{"compound": "Ir2SiZr(001) slab", "space_group": "#63", "system": "3.4 Å thick film", "method": "PBEsol", "electron work function [eV]": 4.45}
{"compound": "CsF6Os", "space_group": "#166", "method": "PBEsol", "strong optical absorption onset E_onset at 10 μm⁻¹ [eV]": 4.441, "R at 589 nm [%]": 6.050, "refractive index n (λ = 589 nm)": 1.652, "imaginary part of the refractive index at 589 nm": 0.000, "imaginary part of the refractive index at 193 nm": 0.005}
{"compound": "Ni3Pd8PtTl4", "space_group": "#139", "method": "r2SCAN", "calculated Eg [eV]": 0.00}
{"compound": "In2Pt(101) slab", "space_group": "#140", "system": "10.6 Å thick film", "method": "r²SCAN+SOC", "surface energy γ [J/m2]": 0.81}
{"compound": "Ba2Se3(110) slab", "space_group": "#109", "system": "6.4 Å thick film", "method": "HSE06", "surface energy γ [J/m2]": 0.41}
{"compound": "Si11Sn3", "space_group": "#119", "method": "r2SCAN", "calculated E_gap (HOMO-LUMO) [eV]": 0.142}
{"compound": "Au2BiIn2Sb", "space_group": "#115", "system": "Sn substitutional on In (site 1 of 2), dopant: Sn, 12.5%", "method": "r2SCAN", "lattice parameter a [Å]": 4.795, "length of lattice vector c [Å]": 6.753, "⟨dNN⟩ (dopant site, 4-fold coordination) [Å]": 2.863, "relative variation of the volume per atom [%]": 0.365}
{"compound": "AuF6Rb", "space_group": "#148", "system": "neutral F interstitial, 24 atoms per supercell", "method": "PBEsol+D3(BJ)", "net magnetic moment of the simulation cell (spin only) [μB]": 1, "maximum local spin moment [μB]": 0.670}
{"compound": "GeN2Ti3", "space_group": "#194", "system": "As substitutional on N, substitution level 1/16", "method": "HSE12s", "D(E) averaged from about 0.4 eV below to about 0.4 eV above EF [states/eV per atom]": 0.378}
{"compound": "Be12W", "space_group": "I4/mmm", "system": "neutral Be vacancy (12-fold site), 52-atom cell", "method": "HISS+SOC", "D(E) averaged from about 0.4 eV below to about 0.4 eV above EF [states/eV per atom]": 0.110}
{"compound": "HfIrMoZr(110) slab", "space_group": "#216", "system": "4.6 Å thick film", "method": "LDA", "remark": "doubtful: it includes the strain energy of another functional's geometry", "surface energy γ [J/m2]": 2.56}
{"compound": "O5SiTiZn", "space_group": "#9", "system": "Sb substitutional on Si, substitution level 1/4", "method": "vdW-DF-cx", "net magnetic moment of the simulation cell (spin only) [μB]": 1, "maximum local spin moment [μB]": 0.300}
{"compound": "TaTi2Zn6", "space_group": "#191", "system": "Au substitutional on Zn, substitution level 1/18", "method": "r2SCAN", "substitutional energy [eV]": -0.21}
{"compound": "FeOPdTe", "space_group": "#129", "method": "CHGNet 0.3.0 (machine-learned potential)", "remark": "doubtful: it relaxed to a cell whose proportions differ from the given one's by over 8%", "lowest optical phonon frequency at Γ (imaginary shown as negative) [cm^-1]": 27.96}
{"compound": "AsI6Li2Tl(11-20) slab", "space_group": "#148", "system": "10.8 Å thick film", "method": "MS2", "calculated min. direct gap [eV]": 2.061}
{"compound": "Ag3In(100) slab", "space_group": "#139", "system": "6.2 Å thick film", "method": "HSE06", "electron work function [eV]": 4.10}
{"compound": "AsC2InV4", "space_group": "#187", "method": "PBEsol", "lowest optical phonon frequency at Γ (imaginary shown as negative) [cm^-1]": 79.58}
{"compound": "Ag8Al(100) slab", "space_group": "#139", "system": "8.5 Å thick film", "method": "PBEsol", "surface energy γ [J/m2]": 1.20}
{"compound": "LaTe3Zr", "space_group": "#12", "system": "neutral missing Te atom (3-fold site), 30 atoms per supercell", "method": "LDA", "D(E) averaged from about 0.4 eV below to about 0.4 eV above EF [states/eV per atom]": 0.628}
{"compound": "CN3Nb2Ta2(11-20) slab", "space_group": "#164", "system": "4.6 Å thick film", "method": "HSE12", "D(E) averaged from about 0.2 eV below to about 0.2 eV above EF [states/eV per atom]": 0.262}
{"compound": "Ca2Al3", "space_group": "Fdd2", "system": "(100) surface, 12.7 Å film", "method": "LDA", "remark": "doubtful: it includes the strain energy of another functional's geometry", "surface energy γ [J/m2]": 0.98}
{"compound": "CoNi5(110) slab", "space_group": "#123", "system": "6.9 Å thick film", "method": "LDA", "magnetic moment per atom [μB/atom]": 0.80}
{"compound": "As2In2ORb2", "space_group": "#12", "method": "r²SCAN+D3(BJ)", "calculated Eg [eV]": 1.24}
{"compound": "In2Mg3O8Sn", "space_group": "#8", "system": "neutral missing O atom (site 5 of 8), 28-atom cell, chemical potentials of the pure elements", "method": "r²SCAN+D3(BJ)-ATM", "E_form [eV]": 4.88}